First-principles data

When ordered WS$_{0.5}$Se$_{1.5}$ (No. 156) is calculated with optB88-vdW, the formation enthalpy is -0.65 eV/atom.